Simulation summary

r2SCAN+rVV10 gives a neutral Ag vacancy in AgIn3TeSe4 (space group P1, #1) (Ag-rich) a formation energy of 1.04 eV.
r²SCAN gives a neutral N vacancy in TmHfN2 (space group I41/amd, #141) (N-rich) a formation energy of 4.42 eV.
r²SCAN predicts that a neutral O vacancy in Nd2Ge2O7 (space group Fd-3m) (O-rich) has a formation energy of 5.36 eV.
r²SCAN predicts that a neutral Al vacancy in Hf2W2AlC3 (space group P63/mmc, #194) (Al-rich) has a formation energy of 2.01 eV.
r²SCAN gives a neutral Ti vacancy in Ti9Ni7Ge8 (space group Pm, #6) (Ti-rich) a formation energy of 0.67 eV.
r²SCAN gives a neutral O vacancy in Li2TiTeO6 (space group Pnn2, #34) (O-rich) a formation energy of 2.49 eV.
r²SCAN predicts that a neutral O vacancy in Dy2MgHfO6 (space group P21/c, #14) (O-rich) has a formation energy of 7.09 eV.
r²SCAN gives a neutral Cu vacancy in Pa3HfCu2Au6 (space group P6/mmm, #191) (Cu-rich) a formation energy of 1.13 eV.
r²SCAN gives a neutral Hf vacancy in Lu2Hf2O7 (space group C2/m, #12) (Hf-rich) a formation energy of 14.44 eV.
r²SCAN predicts that a neutral N vacancy in ordered In0.8Al0.2N (space group C2221, #20) (N-rich) has a formation energy of 0.71 eV.
r2SCAN+rVV10 gives a neutral Se vacancy in LiSr3AlSb2Se2 (space group R3m) (Se-rich) a formation energy of 5.19 eV.
r²SCAN gives a neutral O vacancy in TlSr2NbO6 (space group P21/c, #14) (O-rich) a formation energy of 2.68 eV.
r²SCAN predicts that a neutral N vacancy in Be9C3N2 (space group I-4m2, #119) (N-rich) has a formation energy of 5.11 eV.
r2SCAN+rVV10 predicts that a neutral Zn vacancy in ZnBe3Te4 (space group P3m1, #156) (Zn-rich) has a formation energy of 1.13 eV.
r2SCAN+rVV10 gives a neutral Cl vacancy in KBa2NiCl3 (space group P4/mmm, #123) (Cl-rich) a formation energy of 4.32 eV.
r²SCAN gives a neutral Cd vacancy in Cd2Zn2PSeSBr (space group P21, #4) (Cd-rich) a formation energy of 1.34 eV.